DFT results

Q: What does r²SCAN give for Na6ZnBr8 (Fm-3m)?
A: The work of adhesion to Ag(111) by r2SCAN is 0.19 J/m² and the wetting ratio with Ag(111) by r2SCAN is 0.10.

Q: What does r²SCAN give for CuInW2O8 (C2/c) (partner: Ag(111), face: (1 0 0))?
A: The work of adhesion to Ag(111) by r2SCAN is 1.01 J/m², the wetting ratio with Ag(111) by r2SCAN is 0.56 and the energy of the interface with Ag(111) by r2SCAN is 0.94 J/m².

Q: What does r²SCAN give for rock-salt BaO?
A: The work of adhesion to Ag(111) by r2SCAN is 0.32 J/m², the energy of the interface with Ag(111) by r2SCAN is 0.96 J/m² and the wetting ratio with Ag(111) by r2SCAN is 0.18.

Q: What does r²SCAN give for ZnTiN2 (P3m1) (partner: Ag(111), face: (1 1 0))?
A: The work of adhesion to Ag(111) by r2SCAN is 0.80 J/m², the wetting ratio with Ag(111) by r2SCAN is 0.44 and the energy of the interface with Ag(111) by r2SCAN is 1.63 J/m².

Q: What does r²SCAN give for BaTa2Nb2O6 (P4/mmm)?
A: The work of adhesion to Ag(111) by r2SCAN is 0.81 J/m² and the wetting ratio with Ag(111) by r2SCAN is 0.45.